AlN(0001) with a mixed 3:1 OH:H₂O termination covering all outermost Al atoms, etch step *Al + *OH + HBr(g) → *Al-Br + H2O(g) (HBr turning OH into H2O), periodic slab with a lateral area of 1.00 nm²
functional: HSE06-D3(BJ)//r2SCAN+rVV10
remark: not checked against measurements; includes a rearrangement after desorption; other bonds change too; the polar slab has an unscreened field; the surface is metastable, as it has a lower form
energy required to desorb the volatile reaction product: 0.21 eV

β-Si₃N₄(0001) surface with 6.0 NH₂ groups and 6.0 NH groups per nm², etch step (*N)2(*NH)Si(OH) + H2O(g) + NH3(g) → (*N)2Si(OH)2···*NH2 + NH3(g) (H2O adding across the Si-N back bond (to *NH), with NH3 as the proton's relay), periodic slab with a lateral area of 1.50 nm²
functional: rev-vdW-DF2//r2SCAN+rVV10
remark: not checked against measurements; a better way to the gas may need less
energy required to desorb the volatile reaction product: 0.42 eV

uncovered (010) surface of beta-phase Ga₂O₃, etch step *OH + *OH → *O + H2O(g) (H2O forming from OH and a neighbouring OH; once the site has reacted with 2 HF), periodic slab with a lateral area of 1.37 nm²
functional: rev-vdW-DF2//r2SCAN+rVV10
remark: not checked against measurements; a better way to the gas may need less; the product is barely a minimum; the surface is metastable, as it has a lower form
energy required to desorb the volatile reaction product: 0.99 eV

Cl-terminated α-cristobalite SiO₂(101) (4.9 Cl nm⁻²), etch step (*O)3SiCl + HF(g) + NH3(g) → (*O)2SiClF + *OH + NH3(g) (HF breaking the Si-O back bond, with NH3 as the proton's relay), periodic slab with a lateral area of 1.63 nm²
functional: r2SCAN+rVV10
remark: not checked against measurements; a better way to the gas may need less
energy required to desorb the volatile reaction product: 0.69 eV

β2 phase of the otherwise clean GaAs(001)-(2×4) surface, reaction Ga(C2H5)2* → GaC2H5* + H* + C2H4(g) (β-hydride elimination; the group's β H atom goes to a surface As atom that is two bonds from its site) at a threefold atom at the trench's edge and the dimer atom that it bears (Ga-H and As-Ga(C2H5)2), 2.55 nm² slab cell
functional: r2SCAN+rVV10
remark: not checked against measurements
E_des (product): 0.49 eV

bare InP(110) surface, etch step *PH2 + *PH → *P + PH3(g) (PH3 forming from PH2 and a neighbouring PH; once the site has reacted with 3 HCl), lateral cell area of 1.47 nm²
functional: rev-vdW-DF2//r2SCAN+rVV10
remark: not checked against measurements; a better way to the gas may need less; the reference surface relaxed to a lower form
reaction energy of the product desorption step: 1.02 eV

α-AlF₃(01-12) + 1 AlF₃, ligand transfer F* + CCl4 → Cl* + CFCl3, which hands Cl to the added Al atom (originally bonded to 5 F), lateral cell area of 1.92 nm²
functional: rev-vdW-DF2//r2SCAN+rVV10
remark: not checked against measurements; includes a rearrangement after desorption
reaction energy of the product desorption step: -0.56 eV

bare NiO(100) surface, etch step *OH + *OH → *O + H2O(g) (H2O forming from OH and a neighbouring OH; once the site has reacted with 2 HBr), lateral cell area of 1.38 nm²
functional: RPBE//r2SCAN+rVV10
remark: not checked against measurements; includes a rearrangement after desorption; no Hubbard U; other bonds change too
reaction energy of the product desorption step: -0.63 eV